DFT results

Q: What does r²SCAN give for Cu6MgO8 (Fm-3m)?
A: The formation energy is -1.00 eV per atom.